Calculated properties

With RPBE at r2SCAN's lattice, we obtain for the Hf–H complex (Hf_{Al}–H_{i}) in theta-Al2O3 (charge 0, Cs symmetry) a mean distance from H to 2 Al neighbours (for the defect's H, 100-site cell, one k-point) of 1.772 Å.